Computed values

IGZO, O recoil, layered Ga/Zn-ordered structure (b < a < c), PKA bonded to 2 Ga and 2 Zn, 182-atom supercell at 0 K, recoil along [0.39 -1 -0.17], 62° from aiming at a bonded neighbour, passing 0.5 Å from the O atom 4.2 Å ahead, one trajectory after a 14.3 eV recoil by r2SCAN molecular dynamics (remark: may be off, as a trajectory didn't conserve energy well) -> distance of the struck atom from its site (at 312.65 fs) 3.56 Å
Sb2Te3, recoiling Te atom, tetradymite structure, bonded to 3 Sb, 140-atom cell at 0 K, at r2SCAN+rVV10's lattice, kicked along [0.68 -1 0.32 0.05], 28° from pointing at a bonded neighbour, on a line that passes 1.2 Å from the Te atom 4.1 Å ahead, one trajectory after a recoil of 18.8 eV by r2SCAN molecular dynamics -> distance of the struck atom from its site (at 885 fs) 3.62 Å
Si2N2O, recoiling Si atom, sinoite structure, axes c < b < a, bonded to 3 N and 1 O, 200-atom cell at 0 K, kicked along [0.15 0.22 -1], 48° from pointing at a bonded neighbour, on a line that passes 0.8 Å from the N atom 3.1 Å ahead, one trajectory after a recoil of 61.6 eV by r2SCAN molecular dynamics -> distance of the struck atom from its site (at 3.29 fs) 0.66 Å, distance of the struck atom from its site (at 4.98 fs) 0.98 Å, distance of the struck atom from its site (at 7.36 fs) 1.40 Å, distance of the struck atom from its site (at 11.28 fs) 2.00 Å, distance of the struck atom from its site (at 16.14 fs) 2.33 Å, distance of the struck atom from its site (at 24.57 fs) 2.53 Å
boron nitride, B recoil, hexagonal BN structure, atom with 3 N neighbours, 192 atoms at 0 K, lattice from r2SCAN+rVV10, recoil direction [-0.46 -0.54 1 -0.4] (46° from a bond), passing 1.0 Å from the N atom 1.0 Å along the path, one run with a 24.8 eV recoil by r2SCAN molecular dynamics -> distance of the struck atom from its site (at 23.2 fs) 2.96 Å, distance of the struck atom from its site (at 35.21 fs) 3.34 Å, distance of the struck atom from its site (at 51.33 fs) 3.42 Å, distance of the struck atom from its site (at 77 fs) 3.58 Å, distance of the struck atom from its site (at 116.49 fs) 3.95 Å, distance of the struck atom from its site (at 173.3 fs) 3.99 Å
MoS2, recoiling S atom, 2H polytype, bonded to 3 Mo, 150-atom cell at 0 K, at r2SCAN+rVV10's lattice, kicked along [-0.11 -0.89 1 -0.55], 104° from pointing at a bonded neighbour, on a line that passes 1.1 Å from the S atom 4.7 Å ahead, one trajectory after a recoil of 14.3 eV by r2SCAN molecular dynamics -> distance of the struck atom from its site (at 39.93 fs) 2.89 Å, distance of the struck atom from its site (at 61.12 fs) 3.44 Å, distance of the struck atom from its site (at 90.46 fs) 3.72 Å, distance of the struck atom from its site (at 132.38 fs) 4.70 Å, distance of the struck atom from its site (at 200.55 fs) 5.20 Å, distance of the struck atom from its site (at 295.64 fs) 5.11 Å